Within r2SCAN+rVV10//rev-vdW-DF2, the decomposition of surface-bound SiCl2CH3 to surface-bound CH3 and SiCl2 on silicon-terminated Mo3Si(110) (remark: not checked against measurements) is found to have a reaction energy E_rxn, non-interacting separate adsorbates of 0.26 eV.